Simulation summary

Within HISS, As on Ga's site with added H near the interface of Al2O3 on As-terminated In0.5Ga0.5As(001) (5.5 Å inside the In0.5Ga0.5As from interface 1, where its top As-terminated (001) surface meets Al2O3) (remark: one site in one model; shallow levels aren't counted; the passivant doesn't stay bonded at the defect) is found to have a stable charge with the Fermi level at the VBM of In0.5Ga0.5As of 1 e and a stable charge with the Fermi level at the CBM of In0.5Ga0.5As of -1 e.